Simulation summary

PET-OMAD-S (machine-learned potential) gives Zn2HgBeS4 (R3m) an elastic tensor component C44 of 21.90 GPa, a Poisson's ratio (Voigt–Reuss–Hill average) of 0.334, an aggregate compressional wave velocity V_P of 4.633 km s⁻¹, a polycrystalline transverse sound velocity of 2.313 km s⁻¹ and a Debye temperature (elastic) of 288.4 K.
MACE-MPA-0 (machine-learned potential) predicts that CrW4TaN6 (P-6m2) has an elastic tensor component C44 of 129.7 GPa, a Poisson's ratio (Voigt–Reuss–Hill average) of 0.318, an aggregate compressional wave velocity V_P of 6.261 km s⁻¹, a polycrystalline transverse sound velocity of 3.237 km s⁻¹ and a Debye temperature (elastic) of 502.4 K.
EAM (force field) gives Ni3PtFe2 (R-3m) an elastic tensor component C44 of 49.94 GPa, a Poisson's ratio (Voigt–Reuss–Hill average) of 0.363, an aggregate compressional wave velocity V_P of 4.604 km s⁻¹, a polycrystalline transverse sound velocity of 2.137 km s⁻¹ and a Debye temperature (elastic) of 319.3 K.
MACE-MPA-0 (machine-learned potential) gives AlCoFe (P63/mmc) an elastic tensor component C44 of 17.89 GPa and a Poisson's ratio (Voigt–Reuss–Hill average) of 0.366.